Simulation summary

Calculations on substitutional Ru on the Si site (RuSi) in 4H-silicon carbide (4H, Si(h) site, q = +1, S = 1/2) with r²SCAN (remark: rough, as its electronic state depends on the k-points) yield a displacement of Ru from the lattice site of 0.02 Å.